Simulation summary

- clean Pt(111), surface Pt atom (bonded to 9 Pt, and to C of the adsorbate; 0.2 Å above the adsorbate-free surface's top heavy atom; one of 2 alike) beside reacted InMe3 (split into CH3In (on Pt) and 2 × CH3 (on Pt)), coverage 0.94 per nm²: r²SCAN ΔSCF on r²SCAN+rVV10 geometries (remark: its lab check passed, but had no case like this; other products may be lower) Pt 4f7/2 binding energy (referenced to the Fermi level, calibrated to one measured line) 71.54 eV, Pt 4f7/2 CLS relative to the substrate component 0.48 eV, initial-state contribution to the Pt 4f7/2 core-level shift relative to the substrate peak 0.02 eV, final-state contribution to the Pt 4f7/2 core-level shift relative to the substrate peak 0.46 eV